## amorphous InGaZnO4, Ga atom (bonded to 4 O; 3.90 Å from the defect) at an O vacancy (charge 0; the missing O was bonded to 1 In and 2 Zn; nearest metals Zn at 1.9 Å, In at 1.9 Å, Zn at 2.3 Å, Ga at 2.8 Å and Ga at 3.0 Å)
r2SCAN meta-GGA results
remark: such values missed their lab check; a learned potential made the glass
⁷¹Ga NMR quadrupolar coupling parameter C_Q: 11.3 MHz
EFG tensor asymmetry: 0.36